Simulation summary

crystal; functional; result
InP containing 1.8×10¹⁴ Mg atoms/cm³ and strained by −0.165%; VASP (r2SCAN); "E_b 36.5 meV; root-mean-square radius 2.92 nm; carrier freeze-out point 54.5 K"
Si with 4×10¹³ cm⁻³ Ga at +0.6% strain; VASP (r2SCAN); "E_b 39.3 meV; root-mean-square radius 2.68 nm"
SiC doped with phosphorus to 1.2×10¹⁶ cm⁻³ and strained by +0.44%; effective-mass theory with HSE06 parameters and dopant level; "E_b 43.3 meV; root-mean-square radius 3.02 nm"
GaAs with 1×10¹³ cm⁻³ Ge at +0.4% strain; VASP (r2SCAN); "E_b 26.9 meV; root-mean-square radius 3.61 nm; carrier freeze-out point 35.0 K"
crystal of GaAs strained to −0.4% and doped with 1×10¹³ silicon atoms per cubic centimeter; VASP (r2SCAN); "E_b 24.7 meV; root-mean-square radius 3.90 nm; carrier freeze-out point 32.5 K"
+0.32% strained GaP with Cd at a concentration of 1×10¹⁷ cm⁻³; VASP (PBEsol); "E_b 61.6 meV; root-mean-square radius 1.98 nm; carrier freeze-out point 196 K"
boron-doped silicon (3×10¹⁴ cm⁻³) at a strain of −0.55%; effective-mass theory with HSE06 parameters and dopant level; "E_b 37.3 meV; root-mean-square radius 2.89 nm"
GaP containing 1×10¹⁵ beryllium atoms per cm³ and subjected to +0.55% strain; VASP (PBEsol); "E_b 43.5 meV; root-mean-square radius 2.57 nm; carrier freeze-out point 79.9 K"